Simulation summary

rev-vdW-DF2 predicts that Ni/Si-terminated NiSi(111) with adsorbed CHCHCH has a nearest surface Si distance from adsorbate C of 1.85 Å, a longest C-H bond length in the adsorbate of 1.10 Å and a longest C-C bond length in the adsorbate of 1.48 Å.

rev-vdW-DF2 predicts that CCCCC on Si-terminated tetragonal MoSi2(112) (remark: the surface itself rearranges) has a nearest surface Si distance from adsorbate C of 1.83 Å, a nearest surface Mo distance from adsorbate C of 2.25 Å and a longest C-C bond length in the adsorbate of 1.46 Å.

rev-vdW-DF2 predicts that ring-C6 adsorbed on Si-terminated tetragonal WSi2(112) (ring-C6: a ring of bare carbon atoms) (remark: the surface itself rearranges; a pose that displaces a surface atom is lower) has a nearest surface Si distance from adsorbate C of 1.82 Å, a nearest surface W distance from adsorbate C of 2.29 Å and a longest C-C bond length in the adsorbate of 1.42 Å.

rev-vdW-DF2 gives COH adsorbed on CsCl-type RuSi(110) with Ru/Si termination a nearest surface Si distance from adsorbate C of 1.86 Å, a nearest surface Ru distance from adsorbate C of 2.08 Å, a d(C–O) in the adsorbate of 1.35 Å and a d(O–H) in the adsorbate of 0.98 Å.